r2SCAN meta-GGA run on MgIn8 (I4/mmm), (001) surface, 7.3 Å film finished: mean nearest-neighbor separation = 3.151 Å, film thickness measured between the outermost atomic centers = 5.024 Å, shortest interatomic distance d_min = 3.117 Å
DFT (PBEsol) run on Au5Cu4Ge (P4/mmm), (101) surface, 12.2 Å film finished: mean nearest-neighbor separation = 2.599 Å, film thickness measured between the outermost atomic centers = 11.37 Å, shortest interatomic distance d_min = 2.522 Å
DFT (PBEsol) run on PtHg, (110) film, about 8 Å thick, with Cd for the outermost Hg finished: mean nearest-neighbor separation = 2.786 Å, thickness t measured between outermost atomic centres = 6.644 Å, distance from a substituted site to the nearest host atom in the film = 2.886 Å
DFT (PBEsol) run on Y5Te, (110)-oriented film, ≈13 Å thick, Y → Lu substitution at the outermost Y sites finished: mean nearest-neighbor separation = 3.211 Å, thickness t measured between outermost atomic centres = 11.18 Å, distance from a substituted site to the nearest host atom in the film = 3.054 Å
r2SCAN+D3(BJ) run on vanadium diselenide (R3m, no. 160), free-standing 2D crystal, layer count 2 finished: mean nearest-neighbor separation = 2.489 Å, thickness t measured between outermost atomic centres = 9.528 Å, mean interlayer distance = 6.363 Å
DFT (PBEsol) run on Ca2PtAs2, (001)-oriented film, about 10 Å thick, orientation given in the ordered crystal's axes, with antimony in place of the outermost arsenic finished: mean nearest-neighbor separation = 2.745 Å, thickness t measured between outermost atomic centres = 8.501 Å, distance from a substituted site to the nearest host atom in the film = 2.666 Å
r2SCAN meta-GGA run on (110) MgAgCuIn surface (F-43m, no. 216), 4.6 Å thick finished: mean nearest-neighbor separation = 2.748 Å, film thickness measured between the outermost atomic centers = 2.492 Å, shortest interatomic distance d_min = 2.698 Å
r2SCAN meta-GGA run on MnP-type NiSi (Pnma), (001) surface, 8.3 Å film finished: mean nearest-neighbor separation = 2.260 Å, film thickness measured between the outermost atomic centers = 7.036 Å, shortest interatomic distance d_min = 2.236 Å
HSE06 hybrid DFT run on (10-10) magnesium nitride surface (P6_3/mmc, no. 194), 9.0 Å thick finished: mean nearest-neighbor separation = 2.040 Å, film thickness measured between the outermost atomic centers = 7.750 Å, shortest interatomic distance d_min = 1.926 Å
DFT (PBEsol) run on (010) CuHgO2 surface (C2/m, no. 12), 6.0 Å thick finished: mean nearest-neighbor separation = 1.934 Å, film thickness measured between the outermost atomic centers = 4.130 Å, shortest interatomic distance d_min = 1.794 Å
DFT (PBEsol) run on (100) CaAgAsO4 surface (I-4, no. 82), 8.4 Å thick finished: mean nearest-neighbor separation = 1.846 Å, film thickness measured between the outermost atomic centers = 7.577 Å, shortest interatomic distance d_min = 1.694 Å
r2SCAN meta-GGA run on (001) TiPd4 surface (I4/m, no. 87), 3.8 Å thick finished: mean nearest-neighbor separation = 2.461 Å, film thickness measured between the outermost atomic centers = 1.999 Å, shortest interatomic distance d_min = 2.461 Å